Computed values

formula & symmetry & method & calculated band gap including spin-orbit coupling [eV] \\
\hline
CoPtP & F-43m & r2SCAN meta-GGA & 0.00 \\